Compound & System & Theory & Remark & Result \\
\hline
amorphous In-Ga-Zn oxide (In:Ga:Zn = 1:3:2) & defect-free, quenched sample 8 & r²SCAN ΔSCF & such values missed their lab check; a learned potential made the glass & change in the mean O 1s − In 3d binding energy difference relative to crystalline In2O3 0.35 eV; average O 1s − Ga 2p core-level binding energy difference minus that of crystalline β-Ga2O3 -0.09 eV; change in the mean O 1s − Zn 2p binding energy difference relative to crystalline ZnO -0.23 eV \\
bare Ge(100), with buckled dimers (p(2×2)) & surface Ge atom (bonded to 3 Ge, and to Cl of the adsorbate; 0.5 Å below the adsorbate-free surface's top heavy atom) beside reacted SiH3Cl (split into SiH3 (on Ge) and Cl (on Ge)), coverage 0.78 per nm² & r²SCAN on r²SCAN+rVV10 geometries & other products may be lower & Bader effective charge of germanium in the ground state 0.43 e; net Bader charge of the core-ionized germanium atom, core-hole charge included 0.18 e \\
O interstitial in low-density amorphous InGaZnO4 (5.24 g/cm³) & site hosting a peroxide anion at net defect charge 0, cation–O distances 1.89 Å (Ga) and 2.11 Å (Zn) for one atom, 1.93 Å (Ga) and 2.18 Å (Zn) for the other & DD-PBE0 & a learned potential made the glass; not checked against measurements, and a related check on crystals missed; a single hole may be bound too weakly; one site in one model; includes a lasting rearrangement of the glass; a lower form of another sort isn't counted & double acceptor level (2-/-) below Ec 2.50 eV; double acceptor level (2-/-) above Ev 1.24 eV \\
near-interface V_N, Si3N4 on the polar faces of GaN & amorphous Si3N4 on GaN(000-1) (N face), interface no. 2, 1.8 Å from the interface into the Si3N4, site with 3 Si nearest neighbours & TASK & one site in one model; the same calculation in HSE06 missed its lab check & effective U for charge state +2 0.81 eV; effective U for charge state +1 1.42 eV; effective U for charge state 0 -1.43 eV \\
surface reaction SiH3N(CH3)2(a) → N(CH3)2(a) + SiH3(a) on (Sc,Si)-terminated ScSi(010) in the c < a < b axis convention & - & harmonic transition-state theory on optB88-vdW//rev-vdW-DF2 & the same calculation in rev-vdW-DF2 missed its lab check on barriers; the saddle has no imaginary mode on a rigid slab & log10 of the rate constant of the forward reaction in s⁻¹ at 200 °C 11.9; log10 of the rate constant of the forward reaction in s⁻¹ at 300 °C 12.4; log10 of the rate constant of the forward reaction in s⁻¹ at 400 °C 12.7; log10 kb (s⁻¹ per site, unit coverages) at 300 °C 7.7; log10 of the reactive sticking probability at 300 °C 0.0 \\
amorphous Ga-Zn-O with Ga:Zn = 1:2 & O atom (neighbours Zn at 1.89 Å (which has 4 O), Zn at 1.98 Å (4 O), Zn at 2.04 Å (3 O), Zn at 2.14 Å (4 O); 2.98 Å from the defect) at interstitial H (charge -1; as H on metal; nearest metals Zn at 1.6 Å, Zn at 1.8 Å, Ga at 3.2 Å, Ga at 3.4 Å and Zn at 3.5 Å) & HSE06 ΔSCF on r²SCAN geometries & not checked against measurements; a learned potential made the glass; usually not the lowest form at this charge; includes a lasting rearrangement of the glass; without the cell's charged background, about 0.2 eV higher per unit of positive charge & core-electron binding energy shift ΔCEBE of O 1s from the O mean in the defect-free film -0.35 eV \\
GaAs(110) with full OH coverage of the surface Ga sites and full H coverage of the surface As sites (one per site) & reaction O-H* + SiH3(NiPr2) → O-SiH3* + HNiPr2 (first ligand exchange), surface supercell of 1.35 nm² & RPBE//r²SCAN+rVV10 & r2SCAN+rVV10 missed its lab check on barriers & Ea from the adsorbed state 0.87 eV; apparent activation energy (TS relative to the separated reactants) 1.17 eV; backward barrier from the adsorbed products 1.25 eV; ΔE‡_overall, largest rise from any state to a subsequent one, desorption step included 1.17 eV \\
Si vacancy near the SiO2/4H-SiC(11-20) interface & 0.7 Å into 4H-SiC from interface 2, site bonded to 3 C + 1 O & r²SCAN & one site in one model; the defect moves or rebonds away from this site; includes a wider rearrangement of the stack; not converged with the cell's size; the same calculation in HSE06 missed its lab check & trap energy ET − EV for the +2/+1 transition, with EV of 4H-SiC 0.81 eV \\